DFT results

Calculations on the etch step (*O)3Si(NH2) + HF(g) + H2O(g) → (*O)2SiF(NH2) + *OH + H2O(g) (HF breaking the Si-O back bond, with H2O as the proton's relay) on α-cristobalite SiO2(101) slab terminated by 4.9 single Si–OH groups per nm² of surface (1.63 nm² cell) with r²SCAN+rVV10 (remark: a proton is already shared or passed in the adsorbed state; other bonds change too) yield a change in zero-point energy from the adsorbed reactant to the transition state of 0.05 eV and a ZPE correction to the coadsorption energy of both molecules before reaction of 0.17 eV.